Calculated properties

LAK run on CaSnO2S (P4mm) finished: electron band mass = 0.22 mₑ
DFT-PBEsol run on LaSbO4 (C2/c, #15) finished: electron band mass = 0.45 mₑ
TPSS run on B3N2P (R32, #155) finished: electron band mass = 1.13 mₑ
r²SCAN+SOC run on RbICl2 (P6_3/mmc, #194) finished: electron band mass = 1.08 mₑ
SCAN+rVV10 run on Sn2TiSiO6 (R3, #146) finished: electron band mass = 1.46 mₑ
DFT (LDA) run on Mg6SSe2Te3 (Pm, #6) finished: electron band mass = 0.19 mₑ
DFT-r2SCAN run on Rb3AuI2 (Immm, #71) (remark: doubtful) finished: electron band mass = 1.13 mₑ
r²SCAN+D3(BJ) run on ScBi2SbSe2Te4 (Pm) finished: electron band mass = 0.28 mₑ
DFT-r2SCAN run on NbIrSi (F-43m, #216) finished: electron band mass = 0.23 mₑ
AM05 run on Mg4ZnO5 (C2/m) finished: electron band mass = 0.32 mₑ
r²SCAN+SOC run on Cd2GeSiAs4 (I-4, #82) finished: electron band mass = 0.05 mₑ
DFT-PBEsol run on AgAlTe2 (P-4m2, #115) finished: electron band mass = 0.09 mₑ
DFT-r2SCAN run on Na2RuZnC6N6 (Fm-3m, #225) finished: electron band mass = 0.74 mₑ
r²SCAN+D3(BJ) run on Mg2CdZnSeS3 (Cm, #8) finished: electron band mass = 0.22 mₑ
DFT-PBEsol run on TiAuIn (F-43m) finished: electron band mass = 0.55 mₑ
DFT-PBEsol run on Sr3STe2 (P-3m1, #164) finished: electron band mass = 0.36 mₑ
r²SCAN+D3(BJ)-ATM run on B5As2P3 (R3m) finished: electron band mass = 0.31 mₑ
DFT-r2SCAN run on KNa2Au3Sb2 (R-3m) (remark: doubtful: the gap is so narrow that the bands may be inverted) finished: electron band mass = 0.16 mₑ
r²SCAN+D3(BJ) run on Ga4Al4TeSe7 (P3m1) finished: electron band mass = 0.58 mₑ
SOGGA run on InBiS3 (Pnma, #62) finished: electron band mass = 0.33 mₑ
r²SCAN+SOC run on Cs3RbAu2Bi2 (Pm) finished: electron band mass = 0.25 mₑ
DFT-HSE06 run on Ga7NAs6 (I-4m2) finished: electron band mass = 0.07 mₑ
r²SCAN+rVV10 run on Li2ZnSnSe2Te2 (C2) (remark: doubtful) finished: electron band mass = 0.18 mₑ
DFT (LDA) run on Bi2SSeTe (P21/m) (remark: doubtful: the gap is so narrow that the bands may be inverted) finished: electron band mass = 0.13 mₑ
DFT-r2SCAN run on SrSn4Se2S3 (Imm2, #44) finished: electron band mass = 0.16 mₑ
HSE06+D3(BJ) run on CaCd3F4Cl4 (Pm) finished: electron band mass = 0.44 mₑ
DFT-PBEsol run on Rb2CaMgF6 (Fm-3m, #225) finished: electron band mass = 0.48 mₑ
DFT-r2SCAN run on LuCdPO (R-3m, #166) finished: electron band mass = 0.29 mₑ
r²SCAN+rVV10 run on Sr3Ti2ZrO9 (P-3m1, #164) finished: electron band mass = 0.63 mₑ
optB88-vdW run on Ca2TlInBr5Cl (P1, #1) finished: electron band mass = 0.78 mₑ
DFT-HSE06 run on SrSnTe2 (Cm) finished: electron band mass = 0.33 mₑ
DFT-PBEsol run on Rb2TaSCl5 (I4mm, #107) (remark: doubtful) finished: electron band mass = 1.52 mₑ